With r2SCAN meta-GGA, we obtain for the (11-20) surface of Be (P63/mmc) (15.8 Å slab, with a stepped cut in a cell of 3.57 × 7.84 Å, for the Be atom 2.14 Å below the outermost atom) a nearest-neighbor Be-Be distance of 2.176 angstrom.